Computed values

crystal	case	theory	remark	harmonic wavenumber [cm-1]
α-cristobalite SiO2(101) with 4.9 single silanols per nm²	band of the O-H stretch of OH bonded to Si (one mode per cell) at the reacting site before the step Hf-O-H* + TiCl4 → Hf-O-TiCl3* + HCl (earlier: HfCl4 binds at O-H and loses Cl as HCl, then H2O replaces the grafted group's Cl with OH, releasing HCl (three times)), 1.6 nm² cell	GGA-PBEsol	such values missed their lab check in r2SCAN+rVV10	3670